Formula & Space group & Case & Theory & Remark & Result \\
\hline
Nb₃Si & I4̄ & r2SCAN structure & LAK & - & ballistic conductance per unit area across the (001) plane 0.161 ×10¹⁵ S/m²; ballistic conductance per unit area across the (100) plane 0.232 ×10¹⁵ S/m²; ballistic conductance per unit area across the (110) plane 0.229 ×10¹⁵ S/m²; ballistic conductance per unit area across the (101) plane 0.181 ×10¹⁵ S/m²; ballistic conductance per unit area across the (111) plane 0.190 ×10¹⁵ S/m² \\
TiAl3 & I4/mmm & Cl trapped at a vacancy of Al, the lowest of the inequivalent Al sites, Cl next to 4 Ti and 8 Al, including the vacancy's formation, Cl taken from HCl with release of H2, removed Al referred to the pure element & PBEsol on rescaled r2SCAN geometries & not checked against measurements & E_sol (no ZPE) 1.89 eV; ΔE_sol (with r2SCAN ZPE correction) 1.88 eV \\
polar Pca2₁ ZrO₂ containing Sc on 6.25% of cation sites together with compensating O-site vacancies on 1.56% of O sites & - & clamped to the polar phase's (001) plane at +1% biaxial strain, in its own lowest orientation, one quasi-random Zr30Sc2O63 cell & PBEsol & not checked against measurements & theoretical bandgap energy (counting any defect levels) 3.43 eV \\
interstitial O in loosely packed, low-density amorphous InGaZnO₄ (5.24 g/cm³) & - & charge -1, with O bonded to Ga at 1.84 Å, Ga at 1.91 Å & r2SCAN & a learned potential made the glass; a lower form of another sort isn't counted; the holes would rather be in the valence band & net charge on that O (Bader partitioning) -0.95 e \\
m-hafnium oxide & - & strontium–hydrogen defect pair (Sr_Hf–Hᵢ), net spin 1 μB at charge -2 and 0 μB at charge -3 & r2SCAN & one charge is never the lowest (negative U); the pair isn't bound at some charges; such energies were too low in their lab check & vertical luminescence energy for conduction-band electron capture, initial defect charge -2 0.33 eV; vertical optical ionization energy, electron to the conduction band, initial charge state -3 3.91 eV \\
amorphous In-Ga-Zn oxide (In:Ga:Zn = 3:1:2) & - & O atom (bonded to 1 In, 1 Ga and 1 Zn; 3.29 Å from the defect) at an O vacancy holding two H (charge +2; as one H on metal and a hydroxyl; the missing O was bonded to 4 In; nearest metals In at 2.0 Å, In at 2.2 Å, In at 2.3 Å, In at 2.5 Å and Ga at 3.5 Å) & HSE06 on r2SCAN geometries & such values missed their lab check; a learned potential made the glass; includes a lasting rearrangement of the glass & oxygen-17 quadrupolar coupling C_Q 5.23 MHz \\
nitrogen dangling bond backed by one aluminum and two gallium atoms in the vicinity of the Al₂O₃/Al₀.₂₅Ga₀.₇₅N(0001) interface & - & 1.1 Å into the Al0.25Ga0.75N from interface 2, the N face, (000-1), of Al0.25Ga0.75N against Al2O3, total charge 0, reaction: N• + H2 → N-H + H & HISS & one path at one site in one model; the start was held apart, and is no minimum; not checked against measurements & energy of the final state relative to the initial state -0.52 eV \\
layered hexagonal (held flat) AlN with Ca on 16.7% of the cation sites and V on 8.33% of the cation sites & - & stress-free, one quasi-random Al36Ca8V4N48 cell & LDA & not checked against measurements & cell parameter a 3.389 angstrom; cell length c 4.233 angstrom \\
Al-doped wurtzite Ga₀.₇₅Sc₀.₂₅N with Al on 50% of cation sites & - & stress-free, one quasi-random Al24Sc12Ga12N48 cell, uniform polarization reversal through the layered hexagonal structure & LDA & not checked against measurements & switching barrier Eb 136.3 meV per formula unit; energy of the switched state relative to the initial state, with the dopant sites unchanged 2.5 meV per formula unit \\
Heusler AlPd₂Zr & - & - & TASK & not checked against measurements; the lattice has imaginary phonons at 295 K in one or more functionals & ballistic conductance per unit area across the (001) plane 0.616 ×10¹⁵ S/m²; ballistic conductance per unit area across the (110) plane 0.686 ×10¹⁵ S/m²; ballistic conductance per unit area across the (111) plane 0.741 ×10¹⁵ S/m²; ballistic conductance per area, mean over all planes 0.690 ×10¹⁵ S/m² \\
rearranged OH-terminated amorphous Al₂O₃ with 3.6 OH/nm² replaced by Cl & - & 1.11 nm² cell & HSE06//r2SCAN+rVV10 & a rebuilt layer, which a real surface needn't reach; one patch of a glass that a learned potential made & shift of the vacuum level from the unmodified surface, relative to the potential deep in the slab 2.38 eV \\
(2×2) phase of fcc-site O on Ir(111) at 1/4 ML coverage & - & P atom (bonded to 3 H, and to Ir of the surface) of intact adsorbed PH3, coverage 0.98 per nm² & r2SCAN ΔSCF on r2SCAN+rVV10 geometries & its lab check passed, but had no case like this; at best metastable, as a reacted form is lower & EB(P 2p3/2) (EF = 0, calibrated to one experimental line) 130.67 eV \\